According to r²SCAN, gallium nitride (GaN) (Pm-3n) has a shear modulus of 70 GPa and a modulus of elasticity of 182 GPa. When GaN (P63mc) is measured, the shear modulus is 120 GPa (isotropic average) and the Young's modulus is 294 GPa. At the r2SCAN+U level, Ba3 Bi1 Fe1 O12 Ti3 (R3m, No. 160) shows a shear modulus of 64 GPa and a modulus of elasticity of 163 GPa.